[r2SCAN+rVV10] dimerized Si(100) slab (2×1 reconstruction, one terminal H per dimer atom), band of the rock of CH3 bonded to Si (mixed with the antisymmetric Si-C stretch of CH3 bonded to Si; the 3rd highest in wavenumber of 3 such; 2 modes per cell) at the reacting site after the step Si-H* + SiMe3Cl → Si-SiMe3* + HCl, lateral cell size 1.2 nm² (remark: not checked against measurements; the product may have lower forms): IR intensity per cell with the field normal to the surface = 0.1 km/mol
[r2SCAN meta-GGA] cubic zirconium nitride (ZrN) [Fm3̄m], Inᵢ (remark: not checked against measurements; it pushes an atom of N off its site): In defect formation energy (reference: elemental bulk In) = 12.20 eV
[r2SCAN meta-GGA] amorphous gallium zinc oxide with an atomic Ga:Zn ratio of 1:2, Ga atom (bonded to 4 O; 1.76 Å from the defect) at an O vacancy (charge +2; the missing O was bonded to 1 Ga and 3 Zn; nearest metals Ga at 1.8 Å, Zn at 2.2 Å, Zn at 2.3 Å, Zn at 2.3 Å and Zn at 3.1 Å) (remark: such values missed their lab check; a learned potential made the glass): NQCC C_Q for Ga-71 = 22.3 MHz, EFG asymmetry parameter η = 0.47
[r2SCAN+rVV10//rev-vdW-DF2] NbF₅ adsorbed on the Si-terminated NbSi₂(101̄2) surface pre-covered by 7.8 Cl nm⁻², simulation cell of 1.53 nm² in the surface plane (remark: the same calculation in rev-vdW-DF2 missed its lab check on clean surfaces; the surface itself rearranges; the layer rearranges into a lower form than its reference; a ligand has nearly left the adsorbed molecule; the layer has a lower arrangement that the search missed; it binds differently on the clean surface): adsorption energy relative to that on the clean surface (positive = destabilized) = 0.41 eV
[rev-vdW-DF2] SiO₂(101) (α-cristobalite, 4.9 single silanols/nm²), band of the skeletal bend at CH bonded to two C and Ru (mixed with the antisymmetric Ru-C stretch of CH bonded to two C and Ru; the lower in wavenumber of 2 such; one mode per cell) at the reacting site before the step O-Ru(EtCp)* + N2H4 → O-Ru(NHNH2)* + EtCpH (earlier: Ru(EtCp)(dmpd) binds at O-H and loses dmpd as Hdmpd; dmpd = 2,4-dimethylpentadienyl), lateral cell size 1.6 nm² (remark: such values missed their lab check in r2SCAN+rVV10): ν̃_harm = 556 cm^-1
[TASK on r2SCAN+rVV10 geometries] short-circuited Mo(110)/Pca2_1-Hf₀.₅Zr₀.₅O₂(001)/Mo(110) heterostructure, 8 cation planes thick, ordered alloy, bcc Mo strained to fit the film, abrupt single-domain model, polarization counted from cubic fluorite, with Sc in place of all the outermost cations and 1/2 O removed for each outermost cation at its top interface, at the top electrode (remark: the same calculation in r2SCAN+rVV10 missed its lab check; includes any change in the interface's bonding): electron barrier change ΔΦn upon polarization switching (away from the electrode minus toward it) = 1.87 eV
[binary-encounter-Bethe (BEB) theory on Hartree-Fock orbitals with an ωB97M-V threshold] gaseous Ta(NtBu)(NEtMe), name: (tert-butylimido)(ethylmethylamido)tantalum (remark: not checked against measurements): total electron-impact ionization cross section Q_ion(8 eV) = 1.05 Å², total electron-impact ionization cross section Q_ion(10 eV) = 2.07 Å², total electron-impact ionization cross section Q_ion(12 eV) = 3.50 Å², total electron-impact ionization cross section Q_ion(15 eV) = 6.09 Å²
[r2SCAN meta-GGA] wurtzite GaN [P63mc], P on N's site next to Sc on Ga's site, net spin 1 μB at charge +1 and 0 μB at charge 0 (remark: the pair isn't bound at some charges; one charge would lose its carrier to a band; such energies were too low in their lab check): vertical transition energy for radiative electron capture, initial charge state +1 = 2.14 eV, Franck-Condon photoionization energy for hole release from charge +1 = 0.22 eV
[r2SCAN meta-GGA] hexagonal Re [P6₃/mmc], freestanding NW (wire axis ∥ [0001], D = 1 nm), 24 atoms per unit cell, T = 300 K, transport along the wire axis (remark: not checked against measurements): ballistic conductance Gb = 9.22 G₀, conductance per unit cross-section in the ballistic limit = 0.903 ×10¹⁵ S/m², ballistic conductance per unit area normalised by its bulk value = 0.598, ratio of electrical conductivity to that of the bulk for a common constant relaxation time = 0.405
[r2SCAN+rVV10] t-phase (P42/nmc) Hf₀.₅Zr₀.₅O₂ with Gd and Si dopants on 12.5% and 6.25% of the cation sites and compensating vacancies on 3.12% of the O sublattice, σ = 0, single SQS configuration, Hf₁₃Zr₁₃Gd₄Si₂O₆₂ (remark: the tetragonal cell is distorted, and is tetragonal only on average): mean Born dynamical charge of Gd = 4.04 e, mean Born dynamical charge of Hf = 5.22 e, mean Born dynamical charge of Zr = 5.30 e, mean Born dynamical charge of Si = 3.85 e, mean Born dynamical charge of O = -2.59 e
[LDA on r2SCAN+rVV10 geometries] w-Al₀.₈₆B₀.₁₄N(0001) capacitor (Mo(111) electrodes, shorted, V = 0), single-domain ordered alloy film of 8 cation planes, less abundant cation in zigzag chains, atomically sharp contacts to bcc molybdenum strained to the film (remark: the same calculation in r2SCAN+rVV10 missed its lab check; includes any change in the interface's bonding): electron barrier change ΔΦn upon polarization switching (away from the electrode minus toward it) = 0.72 eV
[r2SCAN meta-GGA] amorphous In2O3, In atom (bonded to 6 O; 3.81 Å from the defect) at an O vacancy holding one H (charge +1; as H on metal; the missing O was bonded to 4 In; nearest metals In at 2.0 Å, In at 2.4 Å, In at 2.5 Å, In at 2.6 Å and In at 3.4 Å) (remark: not checked against measurements; a learned potential made the glass; without the cell's charged background, about 0.2 eV higher per unit of positive charge; with the core hole its sign may differ): initial-state contribution to the In 1s binding energy shift from the average over In atoms in the defect-free film = 0.16 eV, initial-state In 1s core-level shift (CLS) from the same atom's binding energy in the pristine structure = 0.09 eV
[r2SCAN on HSE06 geometries] rutile (TiO₂), Pt_{Ti}, charge -1, spin 1/2, about D2h symmetry, nucleus: Ti with 6 O at 1.88 to 1.99 Å, 3.58 Å from the atom with the most spin, mean of 4 alike (remark: hardly checked against measurements for such a metal; the orbital term is left out, and may be large; in a test radical the isotropic part was over 25% off the all-electron value): ⁴⁷Ti anisotropic hyperfine coupling b (A∥ = a + 2b) = 1.64 MHz
[PBEsol on r2SCAN geometries] tetragonal Ru₂Al₃ intermetallic [I4/mmm], Na_{Al}, lowest-energy inequivalent site (remark: not checked against measurements): solution energy of Na relative to bulk Na and bulk Al = 3.64 eV
[r2SCAN ΔSCF] C [Fd-3m], Pt on C's site, charge 0, atom: C with 4 C at 1.53 to 1.59 Å, 2.7 Å from the defect (remark: such values missed their lab check; the ground state's spin is unsure; one k-point can split like atoms by about 0.3 eV): C 1s XPS chemical shift relative to the defect-free host = 0.22 eV, initial-state component of the carbon 1s XPS chemical shift, referenced to the defect-free host = 0.37 eV, final-state term of the C 1s CLS (referenced to the defect-free bulk) = -0.15 eV
[harmonic transition-state theory on optB88-vdW//rev-vdW-DF2] reaction Hf(CpH)Cl* → HfCl* + CpH* on Hf/N-terminated HfN(100) (remark: the same calculation in rev-vdW-DF2 missed its lab check on barriers; DFT didn't follow the whole path): log10 k_fwd (s⁻¹) at 200 °C = -1.6, log10 k_fwd (s⁻¹) at 300 °C = 0.9, log10 k_fwd (s⁻¹) at 400 °C = 2.7, lg(k_rev/s⁻¹) at 300 °C, site-normalised, unit coverages = 9.1
[r2SCAN+rVV10] OH over Pt(111) partly covered by a (2×2) O adlayer of one-quarter monolayer in fcc threefold hollows, molecular adsorption, coverage 0.94 nm⁻² (remark: not checked against measurements; the program warned about an electronic state): binding energy to the surface (negative if bound) = -2.24 eV
[HSE06 at r2SCAN's lattice] 4H-SiC [P63mc], O on C's site, 4H polytype, charge +1, Cs symmetry: ⟨d(O–Si)⟩ over 3 Si neighbors of the defect O = 1.849 angstrom
[HSE06 ΔSCF on r2SCAN+rVV10 geometries] bare GaAs(110), C atom (bonded to H, O and 2 C) of intact adsorbed AlMe2(OiPr), coverage 0.74 per nm² (remark: its lab check passed, but had no case like this): C 1s core-level binding energy (CLBE, from the surface's pre-adsorption vacuum level, aligned to one measured peak) = 291.30 eV
[r2SCAN meta-GGA] W on Ga's site with added H near the interface of amorphous Al2O3 on β-Ga2O3(-201), 0.3 Å into β-Ga₂O₃ from interface 1 (remark: one site in one model; the passivant doesn't stay bonded at the defect; this method missed its lab check): O-H bond length, charge state +4 = 1.010 angstrom, ν̃_harm(O-H), charge state +4 = 2829 cm^-1, O-H stretching-mode wavenumber including anharmonicity, charge state +4 = 2360 cm^-1, harmonic O-D stretch wavenumber at charge state +4 = 2059 cm^-1, anharmonic O-D stretch wavenumber at charge state +4 = 1818 cm^-1
[RPBE//r2SCAN+rVV10] hydroxylated rutile SnO₂(110) with 4.7 terminal and 4.7 bridging OH groups per nm², reaction O-H* + Sn(hmds)2 → O-Sn(hmds)* + SiMe3(NHSiMe3) (first ligand exchange; hmds = bis(trimethylsilyl)amido), 1.29 nm² slab cell (remark: r2SCAN+rVV10 missed its lab check on barriers; other bonds change too; sensitive to the slab's thickness; the path ends above the lowest product, and the step's own rise may be far lower): maximum uphill energy along the full pathway through desorption, from any state to any later one = 2.01 eV
[optB88-vdW//rev-vdW-DF2] reaction Rh(EtCp)(cod)* → Rh(EtCp)* + cod* on Rh(111) precovered with 7.6 O per nm², 1.57 nm² cell, cod: 1,5-cyclooctadiene (remark: the same calculation in rev-vdW-DF2 missed its lab check on clean surfaces' barriers; the layer has a lower arrangement that the search missed; the search may have missed a lower arrangement of the layer; the path may rise further; only an estimate, as no saddle converged): ETS − E(gas-phase reactant) = -0.35 eV
[transition-state theory on RPBE with r2SCAN+rVV10's prefactor] lone Zr adatom at a square-microfaceted A step on Os(0001) (remark: the same calculation in r2SCAN+rVV10 missed its lab check on barriers; the prefactor is assumed, and may be tenfold off): rate constant k(25 °C) per path for descent of the step by the exchange mechanism = 0.00062 s⁻¹, rate constant k(100 °C) per path for descent of the step by the exchange mechanism = 0.86 s⁻¹, rate constant k(250 °C) per path for descent of the step by the exchange mechanism = 3200 s⁻¹, rate constant k(400 °C) per path for descent of the step by the exchange mechanism = 310000 s⁻¹
[LDA on r2SCAN+rVV10 geometries] t-Hf₀.₅Zr₀.₅O₂ (101) slab in vacuum (P42/nmc, 6 cation layers), orientation referred to a 3.6 × 3.6 × 5.2 Å cell, alternate Hf and Zr planes, clean slab, 1 Mg replacing Hf and 1 O vacancy per 45 Å² lateral cell, dopants in the second cation plane (remark: the same calculation in r2SCAN+rVV10 missed its lab check; the doped film is only metastable; includes the doped film's leaving its phase with the dopants in the middle): E_seg, energy with the dopant at the segregated site minus that with it at the film center = -0.401 eV per Mg
[r2SCAN on HSE06 geometries] α-Al₂O₃, Hf_{Al}-Hf_{Al} associate, charge +1, spin 1/2, about D3 symmetry, nucleus: Al with 6 O at 1.83 to 2.00 Å, 3.51 Å from the atom with the most spin, mean of 6 alike: ²⁷Al nuclear quadrupole coupling constant (NQCC) = -3.34 MHz, Voronoi spin population of the atom = 0.001 electrons
[DD-r2SCAN + one-dimensional multiphonon theory with HSE06 coupling] monoclinic HfO2 [P21/c], Ba on Hf's site next to a vacancy of O, on the O site with 3 Hf neighbours at a mean 2.08 Å, net spin 0 μB at charge 0 and 1 μB at charge -1 (remark: such values missed their lab check badly, and real capture can be far faster): direct MPE electron capture cross section at 300 K (initial charge 0) = 1.3e-14 cm²
[HSE06-D3(BJ)//r2SCAN+rVV10] otherwise clean InN(10-10), reaction AlCl3(g) + NH2* → NH(AlCl2)* + HCl(g) (exchange with a surface group; the two bonds swap partners) at a surface In atom, a neighbouring N bears H, 1.61 nm² cell (remark: not checked against measurements; the surface rearranged as it relaxed): binding energy before reaction (negative if bound) = -4.07 eV
[r2SCAN+rVV10] Zr single atom + V_S(top) + V_S(bottom), nearest pair, in free-standing 1T-SnS₂ monolayer (remark: this method missed its lab check; a lower state that displaces an atom of the sheet isn't counted): E_sheet + E_free atom − E_sheet+atom at the most stable site = 7.56 eV, most favorable site energy measured from bulk zirconium = -1.61 eV, lowest-energy-site energy with respect to an adatom on the pristine monolayer = -1.44 eV
[harmonic transition-state theory on r2SCAN+rVV10//rev-vdW-DF2] I scission step SiIOC(CH₃)(CHC(CH₃)(O))* → SiOC(CH₃)(CHC(CH₃)(O))* + I* on the Co/Si termination of CoSi₂(110) (remark: the same calculation in rev-vdW-DF2 missed its lab check on barriers; DFT didn't follow the whole path): log10 k_fwd (s⁻¹) at 200 °C = 8.3, log10 k_fwd (s⁻¹) at 300 °C = 9.0, log10 k_fwd (s⁻¹) at 400 °C = 9.6, lg(k_rev/s⁻¹) at 300 °C, site-normalised, unit coverages = 7.9
[LAK on r2SCAN geometries] amorphous In-Ga-Zn-O (In:Ga:Zn = 2:3:1), O atom (bonded to 1 In, 1 Ga and 1 Zn at 1.83 to 2.11 Å), pristine, quenched model 3 (remark: such values missed their lab check; a learned potential made the glass): C_Q(¹⁷O) = 4.67 MHz
[RPBE//rev-vdW-DF2] the reaction Mo(N(CH3)2)3(NH)* → Mo(N(CH3)2)2(NH)* + N(CH3)2* on Mo/N-terminated β-Mo2N(001) (remark: this method puts whole depositions too far uphill): ΔE of reaction with adsorbates at infinite separation = 0.30 eV
[PBEsol on HSE06 geometries] monoclinic ZrO₂, C_{O}-C_{O} associate, charge state -1, total spin 1/2, O sites with CN = 4 (avg. O–Zr 2.21 Å) and CN = 3 (avg. 2.09 Å), point group ≈ C1 (remark: this charge is never the stable one): net spin magnetization summed over all C sites = 0.49 electrons, net spin magnetization summed over all O sites = 0.18 electrons, net spin magnetization summed over all Zr sites = 0.33 electrons